Calculated properties

| Crystal | Space group | System | Method | Remark | Result |
|---|---|---|---|---|---|
| (Y, W) co-doped monoclinic HfO₂ (P21/c) with 6.25% Y and 3.12% W on the cation sites | - | cell and ions relaxed to zero stress, single Hf₂₉Y₂WO₆₄ SQS cell | HSE06 on r²SCAN+rVV10 geometries | not checked against measurements | energy relative to the polar orthorhombic Pca2_1 phase -60.3 meV per formula unit |
| intermediate in the aqueous cleavage of the Si-Br bond of Si(SiH3)3-Br (a cluster model of silicon after a halogen's etch) by F⁻ | - | 1 further explicit water, etchant at 1 mol/L, associative path; at this point: adduct | ωB97M-V/SMD//B3LYP-D4 | - | Wiberg bond index (WBI) for the Si-Br bond to the departing group 0.23; IAO partial charge of the central Si 0.46 e; IAO charge on the leaving Br -0.71 e; Wiberg bond index of the newly formed Si–F bond 0.48 |
| bare Cu(111) slab | - | C atom (bonded to 3 H and C; one of 3 alike) of intact adsorbed tBuOH, adsorption density 1.14 nm⁻² | RPBE ΔSCF on r²SCAN+rVV10 geometries | its lab check passed, but had no case like this; the hole is probably overscreened in this small cell | C 1s binding energy (referenced to the Fermi level, calibrated to one measured line) 284.92 eV |
| interstitial H near the Si(001)/HfSiO₄ interface | - | depth 0.2 Å in a-HfSiO₄ from interface 1, top Si(001) face/HfSiO₄, binds to 1 Si in charge state +1 and to 1 Si in charge state -1 | HSE06 | one site in one model; one charge is only metastable; not converged with the cell's size; its depth differs with its charge; this method missed its lab check | ε(+1/-1) − E_VBM, Si 1.23 eV; thermodynamic transition level (+1/-1), energy below the conduction band minimum of Si -0.10 eV; trap energy ET − EV for the +1/-1 transition, with respect to the a-HfSiO₄ valence band 3.99 eV; (+1/-1) charge transition level below the CBM of amorphous HfSiO₄ 1.91 eV |
| Langmuir–Hinshelwood step H₂O* + Cl* → HCl* + OH* on the (110) surface of Mo precovered with 5.3 Cl per nm² | - | surface cell area 1.12 nm² | harmonic transition-state theory on optB88-vdW//rev-vdW-DF2 | the same calculation in rev-vdW-DF2 missed its lab check on clean surfaces' barriers; an adsorbed state may be short-lived; the saddle has no imaginary mode on a rigid slab; the layer rearranges into a higher form than its reference, and a lower one may exist | base-10 logarithm of the per-site reverse rate constant in s⁻¹ at 300 °C and unit coverages 11.0 |
| hexagonal La2O3 | P-3m1 | Si on La's site next to interstitial H, charge -2, C1 symmetry, atom: the defect's H, with 5 La and 7 O as neighbours | r²SCAN | the structure may be metastable in r2SCAN | on-site IFC along the stiffest principal axis (rest of the lattice fixed) 4.35 eV/Å²; self-force constant along the middle principal axis with the rest of the lattice frozen 3.00 eV/Å²; on-site IFC (softest axis, other atoms fixed) 2.25 eV/Å²; harmonic ZPE(H) − ZPE(D) 50 meV |
| bixbyite indium oxide | Ia-3 | Ga_{In}-Zn_{In} associate, charge 0, spin 1/2, on the In site with 6 O at a mean 2.18 Å and the In site with 6 O at a mean 2.19 Å, about C1 symmetry, nucleus: In with 6 O at 2.13 to 2.27 Å, 4.83 Å from the atom with the most spin | DD-PBE0 on HSE06 geometries | a lower, rearranged state exists; the isotropic part lacks core polarization | ¹¹⁵In isotropic hyperfine constant -27.7 MHz; ¹¹⁵In dipolar hyperfine coupling T (A∥ = A_iso + 2T) 1.22 MHz |
| hydroxylated α-Al₂O₃(0001) (15.3 bridging OH/nm²) | - | C atom (in a molecule with no bond to the surface; bonded to N and 3 C; one of 2 alike) of intact adsorbed SiH2(NHtBu)2, adsorption density 0.73 nm⁻² | r²SCAN+rVV10 | - | d(C–N) 1.49 Å; bond distance R(C–C) 1.53 Å; height relative to the topmost heavy atom of the surface before adsorption 3.7 Å |
| amorphous Ga-Zn mixed oxide with a molar Ga-to-Zn ratio of 2:1 | - | hydroxyl's H at interstitial H (charge -1; with two electrons trapped on metals) | HSE06 on r²SCAN geometries | such values missed their lab check, which had only other elements; a learned potential made the glass; some sites may ionize in a larger cell; some sites aren't minima in HSE06; most sites include a lasting rearrangement of the glass | mean magnitude of the ²H quadrupolar coupling constant C_Q over the 10 sites whose O is bonded to 1 Ga and 2 Zn 0.229 MHz |
| Ge_Ru substitutional defect in amorphous Ru₈₀P₂₀ | - | avg. over sites | r²SCAN | this method missed its lab check; a learned potential made the glass; sites were chosen for an easy hop of the host's atom | vacancy-assisted diffusion activation energy measured from the Ru self-diffusion value (difference of migration barriers, less the binding to the vacancy) -0.49 eV |
| gaseous GaMe3(OMe2) | - | name: (dimethyl ether)trimethylgallium | G0W0@ωB97X-D3(BJ)//ωB97X-D3(BJ) | not checked against measurements | vertical ionization energy from occupied level 2 (counted from the HOMO, degenerate levels as one) 11.3 eV; vertical ionization energy from occupied level 3 (counted from the HOMO, degenerate levels as one) 12.4 eV; vertical ionization energy from occupied level 4 (counted from the HOMO, degenerate levels as one) 13.0 eV; vertical ionization energy from occupied level 5 (counted from the HOMO, degenerate levels as one) 13.4 eV; vertical ionization energy from occupied level 6 (counted from the HOMO, degenerate levels as one) 13.9 eV; vertical ionization energy from occupied level 7 (counted from the HOMO, degenerate levels as one) 14.5 eV |
| breakdown of CHCCHCHC already adsorbed on iridium (100) into CHCHC* and CHC* | - | - | harmonic transition-state theory on RPBE//rev-vdW-DF2 | - | log10 of the rate constant of the forward reaction in s⁻¹ at 200 °C -2.9; log10 of the rate constant of the forward reaction in s⁻¹ at 300 °C 0.0; log10 of the rate constant of the forward reaction in s⁻¹ at 400 °C 2.1; base-10 logarithm of the per-site reverse rate constant in s⁻¹ at 300 °C and unit coverages 1.8 |